Ge$_{3}$O$_{8}$Si [P2/m, no. 10] (+1% equibiaxial strain in (100)) was studied in revTPSS, where its electron effective mass m* equals 0.25 mₑ.
AsGaInSb [R3m, no. 160] was studied in PBEsol+D3(BJ), where its V/N equals 27 Å³ per atom.
Within PET-OMAD-S (machine-learned potential), Y2Sc2InN5 [R3m] is found to have a softest optical mode frequency at q = 0 (negative if unstable) of 86.69 1/cm.
Within Stillinger-Weber (force field), Cd$_{3}$SeTe$_{5}$Zn$_{3}$ [Cm, no. 8] (remark: without LO-TO splitting) is found to have an ω$_{max}$(Γ) of 289 1/cm.